[r²SCAN] RbIn3I4 [Cmmm, no. 65]: bulk modulus = 15 GPa
[HSE] H6VO3F3 [R3m, no. 160]: theoretical bandgap energy = 3.75 eV
[SevenNet-l3i5 (machine-learned potential)] NiCu6Ge [P-6m2, no. 187]: E_f = 0.01 eV atom⁻¹
[MACE-MPA-0 (machine-learned potential)] Mg6Co2Ag [P-3m1, no. 164] (remark: without LO-TO splitting): highest optical phonon frequency at Γ = 295 cm⁻¹
[PBEsol+DMFT] 1T-NiTe2 [P-3m1]: largest screened d-shell local moment in the paramagnetic phase = 0.075 Bohr magnetons, max. d-shell μ_inst = 1.005 Bohr magnetons, quasiparticle mass enhancement = 1.133
[GGA-PBEsol] BaAl4S7 [C2/c, no. 15] (remark: doubtful): directionally averaged hole effective mass (harmonic mean) = 1.022 m_e
[HSE] N-Nb2O5, under biaxial strain of -2% in the (001) plane (remark: doubtful: the result may have an error that comes from the set-up or the analysis): first-shell O bond distance (max.) = 1.977 Å
[CHGNet 0.3.0 (machine-learned potential)] RbKC2O2 [Cmcm, no. 63], under uniaxial strain of +3% in the [010] direction: V/N = 18.2 Å^3/atom
[WC] Sr2BiSbO4BrCl [Pm], at 4 GPa: V/N = 20.1 Å^3/atom
[GGA-PBEsol] Nb4W2CoNi [R-3m, no. 166]: net magnetic moment μ = 0.09 μB per atom
[mBEEF] L12 TiAl3 [Pm-3m]: V/N = 15.4 Å^3/atom
[GGA-PBEsol] Sc6Se5 [C2/m, no. 12]: bulk modulus = 78 GPa
[r²SCAN] Zn2SnSiAs4 [I-42m, no. 121]: E_f = -0.26 eV atom⁻¹
[r2SCAN+D3(BJ)+SOC] BiTaS4 [P2/m]: E_f = -0.77 eV atom⁻¹
[GW (G₀W₀@PBEsol)] Cs2LiNF6 [Fm-3m, no. 225], pressure: 9 GPa: theoretical smallest direct gap = 5.298 eV
[r²SCAN] ScZrCoSi2 [C2/m, no. 12]: unit-cell edge length a = 9.858 Å, unit-cell parameter b = 3.901 Å, cell length c = 9.394 Å, density ρ = 5.265 g/cm³, average distance from each atom to its closest neighbor = 2.460 Å, interaxial angle β in the conventional cell = 118.7 deg